Calculated properties

crystal; case; functional; shortest hydrogen bond (O-H···N, from the surface's H to the acceptor) [Å]; largest change in C-N bond length on adsorption [Å]; largest change in C-H bond length on adsorption [Å]; largest change in C-C bond length on adsorption [Å]
ethylenediamine adsorbed on α-cristobalite SiO2(101) with 4.9 single silanols per nm²; non-dissociative adsorption, θ = 0.61 nm⁻²; r2SCAN+rVV10; 1.63; 0.021; -0.013; 0.011